Calculated properties

With PBEsol+SOC, we obtain for C1 Lu2 [R-3m] (constrained to the Y2C lattice) a N(E) within ~0.2 eV of EF of 0.779 states/eV per atom.